compound; space group; system; functional; remark; result
amorphous HfO2 with 6.7 OH per nm²; -; "H2O adsorbed on a full inhibitor layer of aniline (bound by aniline + OH* → C6H6N* + H2O; 4.2 per nm²), 1.19 nm² cell"; rev-vdW-DF2//r2SCAN+rVV10; "r2SCAN+rVV10 missed its lab check on layers' densities and losses; one patch of a glass that a learned potential made"; adsorption energy of the intact molecule, negative when bound -0.88 eV
clean (110) surface of tungsten; -; "HfCl4 adsorbed on a full inhibitor layer of 1-hexene (bound by BuCHCH2 → C6H11* + ½ H2; 3.4 per nm²), less one molecule per cell,, simulation cell cross-section 1.48 nm²"; optB88-vdW//r2SCAN+rVV10; "not checked against measurements; it binds more strongly between the inhibitors"; adsorption energy of the intact molecule, negative when bound -0.77 eV
gas-phase reaction TeH(tBu) → TeH + tBu; -; -; CCSD(T)//PBE0-D3(BJ); spin-orbit coupling is treated only roughly; reaction enthalpy for bond cleavage at 298 K 207.0 kJ/mol
HOCl oxidation of the Si–H bond of the Si model cluster Si(SiH₃)₃–H in water; -; concerted oxidation with 3 additional explicit waters, etchant concentration 1 mol L⁻¹; B3LYP-D4/C-PCM; "this method missed its lab check; B3LYP-D4 and ωB97M-V disagree, so the saddle may be misplaced"; increase in Gibbs energy at 25 °C across the pair of points setting the barrier in ωB97M-V 97.0 kJ/mol
gas-phase protolysis RhCp(CO)2 + CH3OH → Rh(CH3O)(CO)2 + CpH; -; -; transition-state theory with Eckart tunneling on r2SCAN-D4//ωB97X-D3(BJ); the same calculation in ωB97M-V missed its lab check on rates; "decadic logarithm of the reaction rate constant in cm³ per molecule per second at 100 °C in the high-pressure limit -30.9; decadic logarithm of the reaction rate constant in cm³ per molecule per second at 200 °C in the high-pressure limit -26.1; decadic logarithm of the reaction rate constant in cm³ per molecule per second at 300 °C in the high-pressure limit -23.0; decadic logarithm of the reaction rate constant in cm³ per molecule per second at 400 °C in the high-pressure limit -21.1"
tetragonal BaTiO3; P4mm; Y on Ti's site; HSE06; "the perfect host is probably unstable at 0 K; the host's gap is unsure; not checked against measurements"; "(0/-1) level relative to the valence band maximum 0.30 eV; (0/-1) level's depth below the conduction band minimum 3.07 eV"
gas-phase dissociative ionization e⁻ + AuMe(PF3) → Au(PF3) + CH3⁺ + 2 e⁻; -; -; PBE0-D3(BJ)//ωB97X-D3(BJ); not checked against measurements; thermodynamic threshold energy at 0 K 13.26 eV
molecular O₂ interstitial defect in a-In₂O₃; -; electron chemical potential at the CBM, O₂ gas reservoir; HSE06 (relaxed in HSE06); "a learned potential made the glass; not checked against measurements, and a related check on crystals missed; without dispersion"; "site-to-site spread (1σ) in formation energy next to voids for charge state 0 0.21 eV; site-to-site spread (1σ) in formation energy next to voids for charge state -1 0.42 eV; site-to-site spread (1σ) in formation energy next to voids for charge state -2 0.45 eV"
self-standing TiO₂(001) film of 6 cationic layers derived from the bulk brookite structure; -; NH₃ adsorbed on both surfaces at 2 per 50 Å² each, indexed to lattice parameters 9.2, 5.4 and 5.1 Å; r2SCAN on r2SCAN+rVV10 geometries; not checked against measurements; "specific surface energy (mean of both faces, relative to the crystal and free NH3 at 0 K) 0.49 J m-2; integral adsorption energy per NH₃, starting from the uncovered film (negative for exothermic uptake) -1.027 eV"
8.33 cation% In-doped layered hexagonal AlN (buckling suppressed, dopants filling complete columns parallel to c); -; Al₄₄In₄N₄₈ supercell, zero stress; r2SCAN+rVV10; -; "V per cation 20.26 Å³; lattice constant ratio (c/a) 1.278"
the reaction Al(C2H5)2* + TiBr4* → Al(C2H5)2Br* + TiBr3* on Al-terminated γ-TiAl(110); -; -; harmonic transition-state theory on optB88-vdW//rev-vdW-DF2; "the same calculation in rev-vdW-DF2 missed its lab check on barriers; the program warned about an electronic state; a reactant or product has no intact minimum"; log10 of the reverse rate coefficient in s⁻¹ per surface site at 300 °C, for unit coverages of the reacting species 11.8
OH adlayer on the Si-terminated RhSi(011) surface (MnP-type structure, axes b < a < c); -; cell cross-section 1.58 nm^2; RPBE//rev-vdW-DF2; "not checked against measurements; the surface itself rearranges; at best metastable in rev-vdW-DF2"; ΔEf per adsorbate at 13.9 nm^-2 vs. H₂O(g) and H₂(g), mean -0.18 eV
gas-phase DI channel e⁻ + FeOCl → 2e⁻ + FeO⁺ + Cl; -; -; B2GP-PLYP-D3(BJ)//ωB97X-D3(BJ); "not checked against measurements; a ground state's spin is unsure"; thermodynamic threshold energy at 0 K 12.55 eV
a (001) superlattice of rutile TiO2 and GeO2; -; 2 and 2 cation planes in turn, stress-free, space group P-421m, the ideal rutile cell's axes a ≤ b; PBEsol; the same calculation in PBEsol on the r2SCAN+rVV10 structure missed its lab check; "optical dielectric constant along the a axis 5.92; electronic dielectric constant ε∞ along b 5.92; electronic (ion-clamped) permittivity along c 6.69"
amorphous multicomponent oxide with In, Ga and Zn cations in a mole ratio of 2:1:1; -; "Zn atom (bonded to 4 O; to 5 O without the defect; 3.20 Å from the defect) at interstitial H (charge -1; as H on metal; nearest metals Zn at 1.6 Å, Zn at 1.7 Å, In at 2.6 Å, Ga at 2.9 Å and Zn at 3.2 Å)"; LAK on r2SCAN geometries; "such values missed their lab check; a learned potential made the glass; usually not the lowest form at this charge; includes a lasting rearrangement of the glass"; zinc-67 quadrupolar coupling C_Q 28.4 MHz
K single atom on pristine 1H-phase NbS₂ monolayer, free-standing; -; relaxed adsorption geometry; rev-vdW-DF2; -; "QB(K) 0.88 e; local magnetic moment on the K atom from Hirshfeld partitioning 0.00 μ_B; total magnetic moment 0 μ_B; minimum K–S distance 3.06 angstrom"